Calculated properties

Within GGA-PBEsol, U2CoC2 (I4/mmm) is found to have a density of states within about 0.2 eV of the Fermi level of 1.372 states/eV per atom, an elastic constant C11 of 231.7 GPa, an elastic constant C12 of 215.8 GPa, an elastic constant C13 of 88.72 GPa and an elastic constant C44 of -8.55 GPa. Within DFT-LDA, NaAlSe2 (I-42d) (+0.8% uniaxial strain along [110]) is found to have a computed smallest direct gap of 2.404 eV. Within GGA-PBEsol, FeCoAl (I4mm) is found to have a volume of 11.4 Å³/atom. Within r2SCAN+D3(BJ)+SOC, C7H8Se (P2_1) is found to have a volume of 10.6 Å³/atom.